Relaxed structures from a DFT study of Be on Al's site at the Sb core of the 30° Shockley partial in AlSb (F-43m)

They can include metastable forms and reference structures, such as a clean host or a free molecule. Learned potentials proposed many of the starting structures, and made any amorphous part.

The defect in the dipole's cell (Al287BeSb288, charge -3), relaxed in r2SCAN:
576
Lattice="23.3494 -21.4254 1.0394 22.1577 21.4254 -0.9375 0 0 17.4789" pbc="T T T"
Sb 13.61 10.232 -0.404
Al 16.151 11.117 -0.266
Al 31.319 11.218 -0.326
Sb 18.728 6.667 -0.218
Sb 26.323 6.676 -0.18
Al 21.256 7.554 -0.179
Al 28.838 7.577 -0.237
Sb 21.233 10.23 -0.191
Sb 28.82 10.247 -0.239
Al 23.761 11.121 -0.184
Sb 16.181 13.802 -0.235
Al 18.722 14.688 -0.156
Al 26.297 14.686 -0.173
Al 26.39 4.004 -0.121
Sb 23.769 13.796 -0.142
Sb 18.782 17.365 -0.062
Sb 26.323 17.361 -0.087
Al 16.536 0.414 0.025
Al 24.024 0.432 0.034
Al 21.321 18.271 -0.032
Sb 14.08 -0.526 0.057
Al 14.074 -3.215 0.285
Al 29.266 -3.122 0.251
Sb 31.912 -7.568 0.42
Sb 34.464 -3.913 0.415
Be 11.697 -6.851 0.506
Al 34.444 -6.619 0.522
Sb 11.708 -4.415 0.503
Sb 9.316 -7.567 0.643
Al 6.686 -3.154 0.787
Al 37.027 -3.067 0.91
Sb 6.734 -0.466 1.006
Al 4.278 0.46 1.066
Sb 44.845 -0.471 1.175
Al 42.364 0.446 1.237
Sb 4.614 3.126 1.331
Sb 37.195 -0.406 1.368
Al 7.202 3.957 1.424
Sb 7.246 6.653 1.507
Al 37.577 4.085 1.624
Sb 37.617 6.745 1.668
Al 9.796 7.521 1.694
Sb 12.439 3.037 1.815
Sb 35.07 3.26 1.811
Al 32.589 7.636 1.803
Sb 32.578 10.286 1.823
Al 12.343 11.158 1.756
Al 14.961 3.974 1.941
Sb 14.91 6.661 1.86
Sb 30.098 6.682 1.939
Sb 17.43 10.235 1.932
Al 27.546 11.126 1.948
Sb 10.444 -0.728 2.016
Al 30.158 4.009 2.004
Sb 22.533 6.669 2.013
Al 17.443 7.554 1.953
Al 25.053 7.56 2.004
Sb 25.025 10.232 1.996
Al 19.964 11.121 1.991
Sb 19.981 13.799 2.032
Sb 27.564 13.792 1.985
Sb 32.741 -0.454 2.119
Sb 20.082 3.107 2.058
Sb 27.654 3.106 2.069
Al 22.598 3.996 2.074
Al 22.514 14.69 2.051
Sb 22.558 17.366 2.143
Al 25.086 18.272 2.117
Sb 17.774 -0.469 2.241
Sb 25.303 -0.463 2.226
Al 12.829 0.393 2.21
Al 20.259 0.436 2.218
Al 27.811 0.434 2.183
Sb 20.389 -18.3 2.399
Al 22.912 -17.394 2.365
Sb 22.988 -14.718 2.444
Sb 22.928 -4.021 2.377
Al 17.87 -3.143 2.384
Al 25.447 -3.135 2.38
Al 17.97 -13.802 2.51
Al 25.518 -13.828 2.458
Sb 17.972 -11.135 2.537
Sb 25.545 -11.149 2.484
Al 20.488 -10.252 2.487
Al 28.08 -10.27 2.536
Sb 12.858 -7.613 2.531
Sb 20.465 -7.58 2.469
Sb 28.072 -7.59 2.501
Al 15.366 -6.734 2.524
Al 22.983 -6.695 2.45
Sb 15.384 -4.058 2.46
Sb 30.563 -4.016 2.478
Al 33.089 -3.079 2.53
Al 12.943 -10.247 2.65
Al 30.604 -6.695 2.58
Al 10.464 -3.349 2.597
Al 35.055 0.721 2.618
Sb 33.167 -11.198 2.685
Sb 35.715 -7.565 2.738
Al 7.94 -6.759 2.796
Sb 7.915 -4.095 2.927
Al 38.265 -6.708 2.98
Sb 38.323 -4.028 3.072
Al 8.213 0.35 3.15
Al 40.887 -3.15 3.175
Sb 3.025 -0.468 3.222
Al 0.552 0.452 3.291
Sb 41.14 -0.48 3.412
Al 38.647 0.396 3.513
Sb 8.523 3.021 3.593
Sb 38.798 3.097 3.756
Al 11.094 3.879 3.947
Sb 11.078 6.594 3.907
Al 36.36 7.65 3.866
Al 33.87 4.191 4.006
Sb 33.828 6.829 3.997
Al 13.608 7.539 4.021
Sb 13.614 10.239 3.966
Al 31.321 11.154 4.028
Al 28.836 7.575 4.128
Sb 28.807 10.242 4.126
Al 16.153 11.128 4.106
Sb 16.177 13.814 4.139
Sb 16.27 3.102 4.165
Sb 31.427 3.111 4.176
Al 18.791 3.996 4.223
Al 26.383 3.997 4.247
Sb 18.731 6.673 4.153
Sb 26.322 6.671 4.188
Al 21.259 7.558 4.191
Sb 21.238 10.234 4.177
Al 23.766 11.125 4.184
Sb 23.782 13.8 4.221
Al 18.721 14.694 4.221
Al 26.311 14.694 4.18
Al 31.523 0.415 4.328
Sb 23.872 3.104 4.272
Sb 18.778 17.371 4.323
Sb 26.342 17.368 4.268
Al 21.32 18.275 4.347
Sb 21.515 -0.458 4.423
Sb 29.025 -0.462 4.41
Al 16.485 0.43 4.394
Al 24.022 0.431 4.398
Sb 24.159 -18.296 4.541
Al 21.644 -3.131 4.549
Sb 14.01 -0.481 4.463
Al 19.141 -17.402 4.603
Al 26.706 -17.398 4.559
Sb 26.782 -14.718 4.642
Al 21.731 -13.828 4.64
Sb 24.258 -7.586 4.643
Al 19.18 -6.692 4.648
Sb 19.136 -4.019 4.584
Sb 26.732 -4.028 4.588
Al 14.108 -3.161 4.629
Al 29.255 -3.126 4.629
Sb 19.212 -14.723 4.677
Al 29.332 -13.853 4.719
Sb 21.75 -11.151 4.668
Sb 29.362 -11.162 4.731
Al 24.274 -10.263 4.667
Al 16.707 -10.241 4.732
Sb 16.667 -7.577 4.708
Al 26.786 -6.703 4.671
Sb 14.193 -11.118 4.832
Al 31.902 -10.268 4.846
Sb 31.916 -7.569 4.788
Al 11.701 -6.784 4.79
Sb 11.649 -4.13 4.843
Sb 34.481 -3.914 4.78
Al 34.45 -6.622 4.888
Sb 9.16 -7.614 4.998
Al 6.704 -3.14 5.138
Al 35.11 0.721 5.234
Al 37.064 -3.104 5.261
Sb 6.799 -0.457 5.301
Al 4.327 0.451 5.383
Sb 44.827 -0.467 5.58
Al 42.329 0.441 5.65
Sb 37.419 -0.477 5.721
Sb 4.63 3.12 5.687
Al 7.221 3.944 5.77
Sb 7.254 6.645 5.861
Al 37.601 4.09 5.955
Sb 37.624 6.75 6.021
Sb 35.113 3.237 6.134
Al 9.8 7.523 6.059
Al 12.344 11.16 6.127
Sb 10.292 -0.61 6.207
Sb 12.436 3.041 6.198
Sb 14.911 6.667 6.232
Al 32.584 7.651 6.21
Sb 32.569 10.305 6.218
Al 14.951 3.98 6.316
Al 30.149 4.017 6.341
Sb 30.093 6.692 6.309
Al 17.444 7.557 6.323
Sb 17.435 10.237 6.3
Al 27.546 11.127 6.321
Sb 20.076 3.108 6.432
Sb 27.647 3.109 6.438
Al 22.596 3.994 6.447
Sb 22.532 6.669 6.384
Al 25.053 7.56 6.373
Sb 25.025 10.232 6.366
Al 19.97 11.122 6.36
Sb 19.995 13.799 6.398
Sb 27.544 13.796 6.359
Al 22.528 14.694 6.416
Sb 32.958 -0.394 6.472
Sb 22.584 17.37 6.507
Al 25.117 18.277 6.481
Sb 17.717 -0.454 6.624
Sb 25.275 -0.466 6.604
Al 12.668 0.375 6.612
Al 20.223 0.435 6.59
Al 27.771 0.436 6.578
Al 22.91 -17.399 6.739
Sb 22.922 -4.022 6.746
Sb 20.383 -18.303 6.774
Sb 22.989 -14.721 6.817
Al 25.52 -13.829 6.83
Sb 20.46 -7.578 6.833
Al 22.979 -6.696 6.819
Sb 15.354 -4.022 6.842
Sb 30.59 -3.995 6.842
Al 17.853 -3.128 6.759
Al 25.44 -3.137 6.751
Al 17.976 -13.799 6.874
Sb 17.975 -11.132 6.904
Sb 25.55 -11.149 6.854
Al 28.085 -10.264 6.902
Al 20.491 -10.25 6.856
Sb 28.082 -7.581 6.869
Al 15.407 -6.694 6.904
Al 30.618 -6.68 6.947
Al 33.121 -3.045 6.888
Al 12.932 -10.239 7.037
Sb 12.896 -7.576 7.043
Al 10.392 -3.119 6.999
Sb 33.168 -11.198 7.053
Sb 35.713 -7.564 7.112
Al 7.904 -6.732 7.202
Sb 7.912 -4.077 7.288
Al 38.261 -6.704 7.361
Sb 38.306 -4.021 7.469
Al 8.224 0.394 7.485
Al 40.868 -3.139 7.556
Sb 3.12 -0.464 7.584
Al 0.631 0.446 7.653
Sb 41.048 -0.461 7.826
Al 38.547 0.476 7.966
Sb 8.498 3.058 7.972
Sb 38.78 3.152 8.136
Al 36.364 7.623 8.228
Al 11.074 3.895 8.31
Al 33.866 4.066 8.348
Sb 11.075 6.606 8.279
Sb 13.615 10.24 8.337
Sb 33.853 6.734 8.355
Al 13.607 7.54 8.393
Al 31.311 11.181 8.414
Sb 16.256 3.103 8.539
Sb 31.39 3.135 8.534
Sb 18.727 6.671 8.525
Al 28.833 7.575 8.503
Sb 21.238 10.234 8.549
Sb 28.805 10.247 8.501
Al 16.156 11.123 8.475
Sb 16.188 13.807 8.505
Al 31.604 0.473 8.614
Sb 23.874 3.105 8.644
Al 18.781 3.992 8.597
Al 26.386 4.002 8.619
Sb 26.318 6.676 8.56
Al 21.256 7.557 8.562
Al 23.766 11.127 8.556
Sb 23.78 13.803 8.596
Al 18.731 14.691 8.585
Al 26.308 14.7 8.564
Sb 26.35 17.375 8.649
Sb 29.097 -0.454 8.742
Sb 18.795 17.368 8.679
Al 21.337 18.273 8.708
Sb 21.503 -0.46 8.785
Al 16.404 0.431 8.79
Al 24.006 0.432 8.771
Sb 24.177 -18.298 8.904
Al 26.722 -17.404 8.918
Sb 19.128 -4.021 8.948
Al 21.638 -3.132 8.917
Sb 13.901 -0.47 8.865
Al 19.144 -17.395 8.978
Sb 19.212 -14.717 9.047
Sb 26.79 -14.723 9.009
Al 21.732 -13.826 9.009
Sb 21.753 -11.148 9.036
Al 24.278 -10.26 9.035
Sb 24.26 -7.583 9.01
Al 19.188 -6.694 9.019
Al 26.79 -6.699 9.037
Sb 26.74 -4.022 8.952
Al 14.077 -3.136 9.027
Al 29.268 -3.122 8.99
Al 29.337 -13.851 9.073
Sb 29.363 -11.161 9.095
Al 16.707 -10.249 9.098
Sb 16.676 -7.58 9.084
Sb 14.194 -11.139 9.197
Al 31.903 -10.268 9.213
Sb 31.913 -7.569 9.158
Al 11.637 -6.651 9.247
Sb 34.465 -3.914 9.154
Al 34.446 -6.62 9.261
Sb 11.569 -3.973 9.252
Sb 9.14 -7.588 9.388
Al 6.723 -3.152 9.519
Al 37.027 -3.068 9.65
Sb 6.917 -0.473 9.668
Al 4.423 0.442 9.769
Sb 44.875 -0.471 9.919
Al 42.386 0.444 9.98
Sb 37.19 -0.407 10.108
Sb 4.635 3.121 10.059
Al 7.202 3.992 10.133
Sb 7.248 6.679 10.232
Al 37.577 4.087 10.359
Sb 37.617 6.748 10.4
Al 9.8 7.532 10.432
Sb 35.07 3.261 10.549
Al 32.59 7.639 10.544
Al 12.346 11.162 10.497
Sb 12.402 3.028 10.564
Sb 14.901 6.653 10.606
Sb 32.571 10.296 10.573
Al 14.93 3.962 10.691
Al 30.159 4.011 10.742
Sb 30.098 6.686 10.678
Al 17.436 7.55 10.696
Al 25.051 7.561 10.746
Sb 17.431 10.233 10.673
Sb 25.025 10.234 10.738
Al 19.966 11.122 10.731
Al 27.546 11.13 10.699
Sb 27.546 13.799 10.74
Sb 20.074 3.106 10.8
Sb 27.655 3.108 10.807
Al 22.593 3.994 10.816
Sb 22.53 6.669 10.754
Sb 19.99 13.802 10.772
Al 22.525 14.696 10.793
Sb 32.74 -0.455 10.856
Al 20.222 0.433 10.95
Al 27.812 0.435 10.917
Sb 22.579 17.373 10.883
Al 25.113 18.281 10.858
Sb 17.721 -0.461 10.973
Sb 25.305 -0.464 10.954
Sb 20.399 -18.301 11.137
Al 22.924 -17.4 11.102
Sb 22.927 -4.022 11.11
Al 17.848 -3.133 11.126
Al 25.447 -3.136 11.116
Al 12.589 0.368 11.061
Sb 22.994 -14.722 11.182
Al 17.972 -13.803 11.246
Al 25.525 -13.832 11.194
Sb 25.548 -11.153 11.222
Al 20.491 -10.251 11.223
Sb 20.462 -7.579 11.206
Sb 28.073 -7.592 11.237
Al 22.982 -6.696 11.187
Sb 15.349 -4.031 11.21
Sb 30.565 -4.017 11.216
Sb 17.975 -11.135 11.272
Al 28.083 -10.273 11.27
Al 15.407 -6.701 11.278
Al 30.605 -6.696 11.318
Al 33.09 -3.079 11.269
Sb 33.169 -11.19 11.425
Al 12.932 -10.242 11.391
Sb 12.895 -7.579 11.415
Al 35.052 0.722 11.356
Sb 35.718 -7.562 11.479
Al 7.906 -6.725 11.612
Al 10.406 -3.115 11.553
Al 38.268 -6.707 11.719
Sb 7.915 -4.068 11.688
Sb 38.326 -4.026 11.811
Al 40.891 -3.15 11.912
Sb 3.124 -0.458 11.943
Al 8.134 0.427 11.91
Al 0.623 0.444 12.02
Sb 41.142 -0.479 12.145
Al 38.648 0.398 12.248
Sb 10.485 -0.59 12.315
Sb 8.456 3.089 12.333
Sb 38.8 3.098 12.489
Al 36.36 7.649 12.598
Al 11.046 3.882 12.677
Al 33.869 4.192 12.744
Sb 11.067 6.598 12.652
Sb 33.828 6.829 12.737
Sb 13.612 10.235 12.708
Al 13.599 7.533 12.764
Al 16.151 11.125 12.846
Al 31.32 11.152 12.792
Sb 16.26 3.086 12.907
Sb 31.427 3.111 12.914
Sb 18.726 6.668 12.894
Sb 26.322 6.67 12.928
Al 21.255 7.555 12.932
Al 28.836 7.574 12.87
Sb 21.236 10.232 12.918
Sb 28.805 10.241 12.872
Al 23.764 11.125 12.927
Sb 16.178 13.813 12.878
Al 26.311 14.696 12.947
Sb 23.874 3.102 13.009
Al 18.781 3.99 12.966
Al 26.384 3.997 12.985
Sb 23.781 13.8 12.969
Al 18.721 14.693 12.959
Sb 26.34 17.371 13.026
Sb 21.524 -0.46 13.136
Sb 29.024 -0.463 13.146
Al 24.028 0.43 13.124
Al 31.521 0.415 13.065
Sb 18.78 17.372 13.06
Al 21.323 18.276 13.081
Sb 14.01 -0.489 13.237
Al 16.49 0.416 13.176
Sb 24.172 -18.299 13.278
Al 19.146 -17.403 13.338
Al 26.717 -17.405 13.289
Sb 19.137 -4.024 13.309
Sb 26.732 -4.03 13.324
Al 21.644 -3.133 13.281
Sb 19.214 -14.724 13.412
Sb 26.787 -14.723 13.379
Al 21.734 -13.829 13.375
Sb 21.752 -11.152 13.404
Al 24.276 -10.264 13.403
Sb 24.259 -7.588 13.379
Al 19.182 -6.696 13.389
Al 26.787 -6.706 13.409
Al 14.101 -3.163 13.422
Al 29.255 -3.126 13.366
Al 29.332 -13.844 13.451
Sb 29.362 -11.155 13.47
Al 16.709 -10.245 13.463
Sb 16.669 -7.581 13.462
Sb 31.916 -7.566 13.528
Sb 34.481 -3.912 13.519
Sb 14.194 -11.12 13.563
Al 31.903 -10.265 13.586
Al 34.451 -6.62 13.627
Al 11.701 -6.788 13.702
Sb 11.639 -4.138 13.668
Sb 9.156 -7.618 13.772
Al 6.705 -3.141 13.903
Al 37.065 -3.103 13.998
Al 35.107 0.722 13.971
Sb 6.82 -0.455 14.071
Al 4.348 0.451 14.171
Sb 44.84 -0.464 14.292
Al 42.338 0.442 14.374
Sb 4.618 3.126 14.438
Sb 37.417 -0.475 14.456
Al 7.187 3.993 14.513
Sb 7.242 6.679 14.61
Al 37.602 4.088 14.689
Sb 37.625 6.747 14.753
Al 9.796 7.529 14.802
Sb 12.386 2.995 14.926
Sb 35.112 3.237 14.871
Al 12.343 11.162 14.866
Sb 14.893 6.633 14.973
Sb 30.093 6.687 15.049
Al 32.583 7.647 14.952
Sb 17.425 10.223 15.039
Sb 32.577 10.295 14.969
Al 14.924 3.937 15.054
Al 30.149 4.014 15.081
Sb 22.533 6.668 15.122
Al 17.429 7.538 15.063
Al 25.054 7.557 15.113
Sb 25.022 10.228 15.107
Al 19.961 11.113 15.1
Al 27.543 11.119 15.071
Sb 19.984 13.792 15.138
Sb 27.553 13.784 15.115
Sb 32.956 -0.394 15.211
Sb 20.085 3.105 15.166
Sb 27.647 3.107 15.176
Al 22.601 3.994 15.185
Al 22.516 14.688 15.159
Sb 22.567 17.365 15.249
Al 25.096 18.274 15.229
Sb 17.802 -0.475 15.343
Sb 25.276 -0.468 15.337
Al 20.281 0.435 15.32
Al 27.771 0.434 15.314
Al 12.63 0.334 15.4
Sb 20.385 -18.302 15.511
Al 22.914 -17.399 15.474
Sb 22.924 -4.024 15.479
Al 17.871 -3.149 15.497
Al 25.442 -3.138 15.487
Sb 22.989 -14.721 15.554
Al 17.976 -13.8 15.609
Al 25.522 -13.83 15.565
Sb 17.974 -11.134 15.64
Sb 25.549 -11.149 15.593
Al 20.489 -10.252 15.591
Al 28.085 -10.266 15.645
Sb 20.464 -7.581 15.572
Sb 28.082 -7.582 15.61
Al 22.982 -6.697 15.556
Sb 15.384 -4.064 15.585
Sb 30.588 -3.994 15.582
Al 33.12 -3.044 15.627
Al 15.363 -6.74 15.659
Al 30.617 -6.679 15.687
Sb 33.167 -11.193 15.796
Al 12.944 -10.246 15.777
Sb 12.867 -7.615 15.926
Sb 35.712 -7.562 15.851
Al 10.434 -3.348 15.948
Al 7.928 -6.773 16.015
Al 38.26 -6.704 16.099
Sb 7.886 -4.11 16.055
Sb 38.305 -4.021 16.206
Al 40.866 -3.138 16.291
Sb 3.071 -0.466 16.325
Al 8.006 0.425 16.325
Al 0.594 0.451 16.386
Sb 10.384 -0.721 16.513
Sb 41.048 -0.459 16.551
Al 38.547 0.478 16.698
Sb 8.463 3.072 16.706
Sb 38.778 3.154 16.874
Al 11.063 3.876 17.048
Sb 11.067 6.591 17.019
Al 36.37 7.607 16.968
Al 33.865 4.062 17.088
Sb 33.855 6.727 17.095
Al 13.601 7.53 17.129
Sb 16.268 3.083 17.27
Sb 31.389 3.132 17.274
Al 18.788 3.989 17.33
Al 31.601 0.47 17.355
Sb 23.88 3.105 17.382
Sb 21.529 -0.462 17.528
Sb 29.093 -0.455 17.484
Sb 24.165 -18.296 17.649
Al 19.142 -17.393 17.715
Al 26.709 -17.397 17.667
Al 21.73 -13.824 17.746
Sb 24.26 -7.583 17.749
Sb 19.148 -4.031 17.688
Sb 26.738 -4.022 17.692
Al 21.651 -3.135 17.656
Sb 19.209 -14.715 17.785
Sb 26.783 -14.718 17.752
Al 29.331 -13.851 17.832
Sb 29.361 -11.161 17.844
Sb 21.75 -11.147 17.775
Al 16.703 -10.257 17.837
Al 24.275 -10.26 17.774
Sb 16.683 -7.592 17.825
Al 19.189 -6.704 17.759
Al 26.789 -6.699 17.778
Sb 14.199 -11.167 17.936
Al 31.9 -10.267 17.956
